rhombohedral PbZrO3 (space group R3m) was studied in DFT-r2SCAN, where its bulk elastic modulus equals 130 GPa. Measurements on PbZrO3 (orthorhombic (I), Pbam) find a bulk modulus of 154 GPa (Birch-Murnaghan fit with K' fixed at 4, high-pressure X-ray diffraction).
hexagonal GaMn3 was studied in DFT-r2SCAN, where its bulk elastic modulus equals 85 GPa.